DFT results

HSE06 run on CaMgAl4 intermetallic (space group F-43m, #216) (remark: doubtful: it includes the strain energy of another functional's geometry) finished: ΔHf = -0.15 eV/atom
EAM (force field) run on ZrTiAg intermetallic (space group I4mm, #107), ε_[100] = -2%, uniaxial finished: strain energy = 1.672 meV per atom, uniaxial stress σ (positive in tension) = -1.489 GPa
HSE06 run on Cu2Al intermetallic (space group Cmcm, #63) finished: average DOS within approximately ±0.2 eV of the Fermi level = 0.242 states/eV per atom
HSE06 run on HfV3C4 (hafnium vanadium carbide) (space group Pm-3m, #221) finished: average DOS within approximately ±0.2 eV of the Fermi level = 0.408 states/eV per atom, Hill-averaged shear modulus GH = 220.2 GPa, Hill Young's modulus EH = 531.9 GPa, C11 = 633.3 GPa, C12 = 138.2 GPa, C44 = 203.6 GPa
optB88-vdW run on TlIn4Cl2Br3 (space group C2/m, #12) (remark: doubtful) finished: average electron effective mass = 0.30 m₀
HSE06 run on HfFeGa5 intermetallic (space group P4/mmm, #123) finished: average DOS within approximately ±0.2 eV of the Fermi level = 0.270 states/eV per atom
r²SCAN+D3(BJ)-ATM run on Bi2Si2O7 (space group C2/m, #12), P = 6 GPa finished: atomic volume = 12.7 Å³/atom
PET-OMat-S (machine-learned potential) run on Mg2YBiO6 (magnesium yttrium bismuth oxide) (space group R3, #146) finished: C44 = 66.86 GPa, Poisson's ratio νH in the Hill approximation = 0.274, longitudinal sound velocity vl (polycrystalline) = 6.017 km s⁻¹, transverse acoustic velocity vT in polycrystalline form = 3.358 km s⁻¹, Debye temperature from elastic wave velocities = 477.7 K
HSE06 run on Ba3CuAg2O6 (barium copper silver oxide) (space group C2/m, #12) finished: ΔHf = -1.44 eV/atom
r²SCAN run on MgTiCu2 intermetallic (space group P4/mmm, #123) finished: net magnetic moment μ = 0.13 Bohr magnetons per atom
r²SCAN-L run on Ti2Si3C5 (space group P3m1) finished: atomic volume = 11.4 Å³/atom
HSE06 run on SnCd5Se5Te (space group P3m1, #156), in the SnGe5Se5Te lattice finished: calculated bandgap energy = 0.00 eV
LDA run on Fe3Ni3Ga2 intermetallic (space group Fmmm, #69) (remark: doubtful: it includes the strain energy of another functional's geometry) finished: formation energy referenced to the Pm-3m phases of Fe3Ga and Ni3Ga = 60.80 meV per atom
HSE06 run on AlBP2 (space group Pmn2_1, #31), ε_[100] = +1.5%, uniaxial finished: calculated bandgap energy = 1.37 eV
PBEsol run on La4Ru4Si3Ge (space group I4mm, #107), P = 0.5 GPa finished: lowest ω_opt(Γ) (< 0 if imaginary) = 85.50 1/cm
PBEsol run on Cu2AgAl3O6 (copper silver aluminum oxide) (space group C2/m, #12) finished: average electron effective mass = 0.62 m₀